r2SCAN meta-GGA predicts that the (312) twin–matrix interface in NiSi (structure type MnP) (remark: a lower structure may exist) has a minimum Ni-Ni internuclear distance of 2.41 Å, a shortest nickel-silicon distance of 2.20 Å and a minimum Si-Si internuclear distance of 2.51 Å. r2SCAN meta-GGA gives the Σ17 (410)[001] symmetric tilt grain boundary in fluorite NiSi2 (remark: a lower structure may exist) a minimum Ni-Ni internuclear distance of 2.51 Å, a shortest nickel-silicon distance of 2.23 Å and a minimum Si-Si internuclear distance of 2.27 Å.